Simulation summary

| formula | space group | theory | remark | result |
|---|---|---|---|---|
| BaCa(SeO<sub>4</sub>)<sub>2</sub> | R-3 | r²SCAN | - | rms displacement along one axis at 298 K (Ba) 0.110 Å; rms displacement along one axis at 298 K (Ca) 0.105 Å; rms displacement along one axis at 298 K (Se) 0.094 Å; rms displacement along one axis at 298 K (O) 0.126 Å |
| Ba<sub>4</sub>GaSbO<sub>8</sub> | Cmmm | r²SCAN | without LO-TO splitting | top optical phonon 680 cm⁻¹ |